formula & symmetry & case & functional & result \\
\hline
Sr6Co3NiO12 & P1 & - & r2SCAN & highest spin moment of any atom 2.770 μB \\
ordered Zn$_{0.25}$Cd$_{0.75}$Se & I$\bar{4}$2m, tetragonal & -2.4% uniaxial strain along [110], other dimensions held & CHGNet 0.3.0+D3(BJ) (machine-learned potential) & total energy per atom referenced to zero strain 1.971 meV atom⁻¹; σ$_{uniaxial}$ (tensile > 0) -1.052 GPa \\
Cd$_2$Mg$_2$S$_3$Se & Pmm2, orthorhombic & - & PET-MAD-S 1.6+D3(BJ) (machine-learned potential) & arithmetic mean of the Voigt and Reuss shear moduli 17.51 GPa; Hill-averaged Young's modulus 47.72 GPa; polycrystalline Poisson's ratio ν (Hill average) 0.363; polycrystalline longitudinal elastic wave velocity v$_l$ 4.621 km s⁻¹; transverse elastic wave velocity in the polycrystal 2.144 km s⁻¹; elastic-constant Debye temperature T$_D$ 247.7 K \\
LiMg2 & P63/mmc & +2% uniaxial strain along [0001] & PBE & strain averaged over the two transverse directions -0.118 % \\